O1 Sn1 (#31), (010) plane strained biaxially by -2% / LDA / average electron effective mass 0.28 m0
cubic KMnF$_{3}$ / PBEsol (remark: not the ground state) / E$_{form}$ -2.46 eV/atom